O-modified TiN(100) (8.4 O nm⁻² added to the bare surface), recoil ejection of TiO4 from the surface, TiO<sub>4</sub> with its shared ligands kicked outward normal to the surface, its Ti bonded to 1 surface N atoms and its O atoms making 4 bonds to surface Ti, Ti 0.25 Å under the uppermost atom, 0.71 nm², 0 K; PBEsol on r2SCAN geometries (remark: not checked against measurements); frozen-atom removal energy (to take neutral TiO4 far away with every atom frozen) 22.30 eV
Si vacancy near the HfO<sub>2</sub>/Si(001) interface, in the silicon, 3.1 Å away from interface 1 with HfO<sub>2</sub>, top (001) face; r2SCAN (remark: one site in one model; one charge is only metastable; the same calculation in HSE06 missed its lab check); transition level above valence band of Si (-1/-2) 0.78 eV
4H-carborundum, C-C pair (C<sub>Si</sub>–C<sub>Si</sub>), 4H polytype, charge +1, C1 symmetry, local vibrational mode: the 3rd highest of 5, mostly of atoms other than the defect's C and C, in a phonon gap; r2SCAN (remark: its lab check passed, but had no case like this); harmonic wavenumber 709 cm-1; harmonic wavenumber (¹³C in place of ¹²C at both of the defect's C) 708 cm-1
amorphous Y<sub>2</sub>Si<sub>2</sub>O<sub>7</sub> with one added Ru atom, q = +3, average of the lowest-energy sites of the cells; r2SCAN (remark: a learned potential made the glass); net spin moment 1 μB
amorphous SiO2 with 4.1 OH per nm², reaction O-H* + O-Ni(acac)* → (O)2Ni* + Hacac (later ligand exchange; following O-H* + Ni(acac)2 → O-Ni(acac)* + Hacac; the grafted Ni is bonded to one O, one OH and one Si of the surface), 1.45 nm² cell; transition-state theory on HSE06-D3(BJ)//r2SCAN+rVV10 (remark: r2SCAN+rVV10 missed its lab check on barriers; a second program differs on some of this step's energies; a spin crossing wasn't calculated; a structure isn't fully relaxed; one patch of a glass that a learned potential made; the products lie above the transition state); log10 of the rate constant of crossing the barrier in s⁻¹ (100 °C) 2.2; log10 of the rate constant of crossing the barrier in s⁻¹ (200 °C) 4.4; log10 of the rate constant of crossing the barrier in s⁻¹ (300 °C) 5.8; log10 of the rate constant of crossing the barrier in s⁻¹ (400 °C) 6.7
reaction Ru(Me-amd)2(CO)2* → Ru(Me-amd)2(CO)* + CO* on Ru(0001) precovered with 10.1 H per nm², 1.59 nm² cell, Me-amd: N,N'-dimethylacetamidinate; harmonic transition-state theory on rev-vdW-DF2 (remark: this method missed its lab check on clean surfaces' barriers; the search may have missed a lower arrangement of the layer; may be too fast, as any rise to the separated fragments isn't counted); log10 of the forward rate constant in s⁻¹ (400 °C) 10.3
amorphous indium gallium zinc oxide with an atomic ratio of In:Ga:Zn = 2:3:1, Zn atom (bonded to 4 O at 1.88 to 2.13 Å), melt-quench model no. 4, without defects; r2SCAN (remark: such values missed their lab check; a learned potential made the glass; the sign means little, as η is near 1); quadrupole coupling C_Q of ⁶⁷Zn 21.6 MHz; field-gradient asymmetry η 0.96
α-In<sub>2</sub>Se<sub>3</sub>-type monolayer Ga<sub>2</sub>SeTe<sub>2</sub> (Se-Ga-Te-Ga-Te, bottom to top), initialized polar with the tetrahedrally coordinated metal underneath the octahedrally coordinated one, then relaxed; PBEsol with spin-orbit coupling (remark: not checked against measurements; rough, as the gap is nearly or fully closed; another form is lower than the polar one; a negative gap means that bands overlap); theoretical band gap -0.12 eV
fragmentation of an isolated AsH<sub>2</sub>(NiPr<sub>2</sub>) molecule into AsH<sub>2</sub>⁻ and NiPr<sub>2</sub> upon electron attachment; PBE0-D3(BJ)//ωB97X-D3(BJ) (remark: not checked against measurements); thermochemical threshold energy at 0 K 0.92 eV
slab model of the monoclinic HfO<sub>2</sub> (001) surface (P21/c, free-standing, 6 cation layers), unpassivated slab, 2×1 in-plane supercell, 1 Y in place of Hf and 1 H interstitial per 53 Å², dopants mid-slab; r2SCAN+rVV10 (remark: not checked against measurements); mean change on doping in the bond vectors of cation layer 1 (counted from the surface, mean of both faces) 0.02 Å; mean change on doping in the bond vectors of cation layer 2 (counted from the surface, mean of both faces) 0.04 Å; mean change on doping in the bond vectors of cation layer 3 (counted from the surface, mean of both faces) 0.08 Å
HfO<sub>2</sub>/SiO<sub>2</sub> on a (001)-oriented silicon substrate, Hf atom (bonded to 6 O at 1.98 to 2.35 Å; 3.7 Å into the amorphous HfO2 from the SiO2/HfO2 interface nearest the channel's lower face) in a stack; PBEsol ΔSCF on HSE06 geometries (remark: atoms' shifts narrowly missed their lab check; one small model of the interface; a final state kept from drawing electrons into an empty level; the frozen core made Hf's shifts 21% too large in test molecules); core-level Hf 4f binding-energy shift (relative to the mean line inside the amorphous HfO2) -0.23 eV; initial-state part of the Hf 4f shift (relative to the mean line inside the amorphous HfO2) -0.24 eV; final-state (screening) part of the Hf 4f shift (relative to the mean line inside the amorphous HfO2) 0.01 eV
the intermediate in the aqueous oxidation of the Si-H bond of SiH(SiH3)2-H (a cluster model of silicon) by H2O2, 6 further explicit waters, etchant at 1 mol/L, multistep oxidation; at this point: adduct; B3LYP-D4/C-PCM; Si-H distance (bond to the leaving group) 1.554 Å; Si-O distance (new bond) 2.076 Å; angle between the new bond and the bond to the leaving group 174 degrees
the aqueous cleavage of the Si-O bond of Si(CF3)(OH)2-OSiH3 (a cluster model of a low-k film or a silane's monolayer) by OH⁻, 3 further explicit waters, etchant at 1 mol/L, associative path; ωB97M-V/SMD//B3LYP-D4 (remark: this method missed its lab check; the change with temperature is unreliable); Gibbs energy barrier at 80 °C (largest rise from the reactants or any minimum reached first) 50.0 kJ/mol; log10 of the Eyring rate per bond in s⁻¹ (80 °C, 1 mol/L of etchant) 5.5
near-interface Zn_Si in a-SiO<sub>2</sub>/a-InGaZnO<sub>4</sub> (model 2), 1.6 Å into the amorphous SiO2 from interface 2, at a site bonded to 4 O, Fermi level at the VBM of amorphous InGaZnO4, against hcp Zn and Si; HISS (remark: one site in one model; includes a wider rearrangement of the stack; a hybrid's energy for a metal is a doubtful reference; not checked against measurements); formation energy (charge -1) 9.51 eV
nickel monosilicide (Pnma), Cr on the Ni site; r2SCAN; Bader charge of Cr 0.49 e; magnetic moment of Cr 1.68 μB; relaxation volume 3.7 Å³; shortest Cr-Si distance 2.30 Å; shortest Cr-Ni distance 2.62 Å
aluminium nitride (F-43m), cleavage on the (100) plane, split across an interplanar gap of 1.09 Å, exposing nitrogen on one face and aluminum on the opposite face; r2SCAN; rigid separation energy (at a rigid opening of 1.05 Å) 7.189 J/m²; rigid separation energy (at a rigid opening of 1.4 Å) 9.183 J/m²; rigid separation energy (at a rigid opening of 1.9 Å) 10.412 J/m²; rigid separation energy (at a rigid opening of 2.6 Å) 11.170 J/m²; rigid separation energy (at a rigid opening of 3.6 Å) 11.582 J/m²
Si₂=N• dangling bond with added H near the polar-face Si<sub>3</sub>N<sub>4</sub>/GaN interface, a-Si<sub>3</sub>N<sub>4</sub>/GaN(000-1) N-face, interface 2, 1.8 Å into the a-Si<sub>3</sub>N<sub>4</sub>; HSE06 (remark: one site in one model); net spin moment (charge state 0) 0.00 μB
rock-salt CaO supercell with 2 of its 16 Ca atoms replaced by Ba, one quasi-random cell, stress-free, space group Fmmm; r2SCAN+rVV10 (remark: not checked against measurements); share of O in the valence band edge 0.92; share of Ba in the valence band edge 0.06; share of Ca in the conduction band edge 0.81; share of Ba in the conduction band edge 0.15
elemental silicon (Fd-3m), ordered alloy with Ga on 1 of 16 Si sites, Si<sub>15</sub>Ga (F-43m), uncharged cell; r2SCAN (remark: good to about 1 Å³); volume change per Ga atom (from the pure host) 2.9 Å³
the reactant complex of the gas-phase protolysis Rh(acac)(cod) + H2O2 → Rh(OOH)(cod) + Hacac, singlet; Hacac: acetylacetone (enol), acac: acetylacetonate, cod: 1,5-cyclooctadiene; PBE0-D3(BJ)//ωB97X-D3(BJ) (remark: not checked against measurements); enthalpy at 298 K relative to the separated reactants -31.0 kJ/mol
dissociation of adsorbed SiH<sub>2</sub>Cl<sub>2</sub> into SiHCl<sub>2</sub>* and H* on the Co/Si-terminated (100) surface of CoSi at an EtCp precoverage of 1.9 nm⁻², simulation cell of 1.56 nm² in the surface plane; RPBE//rev-vdW-DF2 (remark: not checked against measurements; it may split as it lands); reaction energy (each species adsorbed separately) -0.09 eV
a parallel bilayer of MoSi2N4 midway between AbBcBbA BcCaCcB and AbBcBbA CaAbAaC stacking, under a vertical pressure of 4 GPa, sites lettered from the bottom, anions in capitals; rev-vdW-DF2 (remark: not checked against measurements); energy (enthalpy) relative to AbBcBbA BcCaCcB stacking 25.17 meV per unit cell; interlayer spacing between the facing atomic planes 2.794 Å
bare Au(111) surface, ordered monolayer of the alcohol C18H38O (R-OH → RO* + ½ H2, R = octadecyl), coverage 5.49 molecules nm⁻², 2 per surface cell; optB88-vdW on rev-vdW-DF2 geometries (remark: this kind of calculation missed its lab check; such changes were mostly too negative; noisy by about 0.05 eV; without the herringbone reconstruction); change in work function on coating -0.70 eV
o-hafnium dioxide (Pca2<sub>1</sub>), N-Sc pair (N<sub>O</sub>–Sc<sub>Hf</sub>), charge +1, spin 1/2, on the O site with 3 Hf at a mean 2.10 Å, about C1 symmetry, nucleus: Hf with 6 O at 2.04 to 2.21 Å and 1 N at 2.19 Å, 2.19 Å from the atom with the most spin; PBEsol on HSE06 geometries (remark: the electron may be partly the host's own); net spin on the atom (in its Voronoi cell) -0.006 electrons
gaseous CoCp(vtms)⁺, quartet, cation of: (cyclopentadienyl)(vinyltrimethylsilane)cobalt; ωB97X-D3(BJ) (remark: a ground state's spin is unsure); Hirshfeld charge on the Co atom 0.40 e; Hirshfeld charge on the cyclopentadienyl ligand 0.18 e; Hirshfeld charge on the vinyltrimethylsilane ligand 0.42 e; Hirshfeld spin population on the Co atom 2.50; Hirshfeld spin population on the cyclopentadienyl ligand 0.40; Hirshfeld spin population on the vinyltrimethylsilane ligand 0.09
second intermediate (Int2) in aqueous HF/H<sub>3</sub>O⁺ cleavage of the Si-N bond in the Si(NH<sub>2</sub>)<sub>3</sub>-N(CH<sub>3</sub>)SiH<sub>3</sub> SiCN cluster model, 3 further explicit waters, etchant at 1 mol/L, its parts already together, associative path; at this point: adduct; B3LYP-D4/C-PCM; Si-O distance (new bond) 1.662 Å; angle between the new bond and the bond to the leaving group 116 degrees
single C atom inserted into amorphous W<sub>2</sub>C, one cell, lowest-energy site, 5 × W at 2.05, 2.06, 2.08, 2.08, 2.10 Å, zero-point energy not included; PBEsol on rescaled r2SCAN geometries (remark: not checked against measurements; a learned potential made the glass); solution energy at the most stable site (per atom, from diamond) -0.23 eV
glassy SnO<sub>2</sub>, reaction Sn-O + CH3OH → Sn-OCH3 + H-O of one molecule with one Sn-O bond, one site chosen for a low-lying TS, d(Sn–O) = 1.92 Å, ∠Sn–O–Sn = 140°, 6 O on the attacked Sn, 2 Sn on the leaving O; transition-state theory on r2SCAN+rVV10 (remark: not checked against measurements; a learned potential made the glass; other bonds change too; the search is unsure in glasses with a metal; includes the molecule's move from another atom, where it may react more easily; rough, as the saddle's unstable mode wasn't resolved; the attacked bond doesn't fully break; no tunnelling or back reaction); log10 of the rate constant in s⁻¹ (once the molecule is beside the bond, 400 °C) 8.0; log10 of the rate constant in s⁻¹ (once the molecule is beside the bond, 900 °C) 10.1
scandium-doped InP (F-43m) with a dopant concentration of 3.1×10²⁰ atoms/cm³ (1.56% of the indium replaced), neutral dopants periodically arranged on sites of -43m symmetry, undoped lattice constants from r2SCAN+rVV10; r2SCAN (remark: not checked against measurements); mean nearest-neighbor distance of Sc 2.550 Å; displacement of Sc from the lattice site 0.00 Å; mean nearest-neighbor distance of the replaced atom in the undoped host 2.549 Å
non-crystalline InGaZnO<sub>4</sub>, O atom (bonded to 2 Ga and 1 Zn; 3.83 Å from the defect) at an O vacancy holding one H (charge -1; as H on metal; the missing O was bonded to 2 In, 1 Ga and 1 Zn; nearest metals In at 1.8 Å, Zn at 1.9 Å, Ga at 2.3 Å, In at 2.6 Å and Zn at 3.0 Å); r2SCAN (remark: not checked against measurements; a learned potential made the glass; it may ionize in a larger cell; metals trap two of the electrons, and in HSE06 such forms are almost never as stable as charge +1; without the cell's charged background, about 0.2 eV higher per unit of positive charge; with the core hole its sign may differ); initial-state O 1s binding-energy shift (relative to its element's mean in the defect-free film) 0.18 eV; initial-state O 1s binding-energy shift (relative to the same atom without the defect) -0.41 eV
C2H5OH adsorbed on clean TiC(100), undissociated, 0.82 molecules/nm²; vdW-DF2 (remark: the same calculation in r2SCAN+rVV10 missed its lab check); adsorption energy (negative if bound) -0.70 eV
a-GaZnO (Ga:Zn = 1:2), Zn atom (bonded to 4 O; 2.43 Å from the defect) at interstitial H (charge -1; as a hydroxyl; nearest metals Zn at 2.2 Å, Zn at 2.4 Å, Zn at 2.4 Å, Zn at 2.5 Å and Zn at 2.6 Å); r2SCAN (remark: not checked against measurements; a learned potential made the glass; metals trap two of the electrons, and in HSE06 such forms are almost never as stable as charge +1; includes a lasting rearrangement of the glass; without the cell's charged background, about 0.2 eV higher per unit of positive charge; with the core hole its sign may differ); initial-state Zn 1s binding-energy shift (relative to its element's mean in the defect-free film) 0.01 eV; initial-state Zn 1s binding-energy shift (relative to the same atom without the defect) 0.03 eV